DFT results

Ti6Zr2Si7Ge (Cm, monoclinic), neutral zirconium on the titanium site (site 5 of 5), 32-atom cell, chemical potentials of the pure elements
functional: MACE-MPA-0 (machine-learned potential)
formation energy: -0.41 eV

Ti5HfC3N3 (P4mm, tetragonal), neutral carbon vacancy (site 3 of 3), 48-atom cell, chemical potentials of the pure elements
functional: GGA-PBEsol
formation energy: 0.82 eV

ordered Ba0.25Ca0.75Al2 (P3m1, trigonal), neutral calcium vacancy (next to 12 Al and 4 Ca), 36-atom cell, chemical potentials of the pure elements
functional: HSE
remark: doubtful: it includes the strain energy of another functional's geometry
formation energy: 2.03 eV

Ga5InSb6 (R3, rhombohedral), neutral gallium interstitial, 24-atom cell, chemical potentials of the pure elements
functional: DFT-LDA
remark: doubtful: it includes the strain energy of another functional's geometry
formation energy: 0.98 eV